Computed values

We ran r²SCAN on SnGe2Si4C3 (Cm) and found that its computed E<sub>g</sub> is 0.0 eV.

When Mg<sub>2</sub>Cd<sub>2</sub>TeS<sub>3</sub> (Cm) is calculated with SOGGA, the effective mass of electrons is 0.17 mₑ.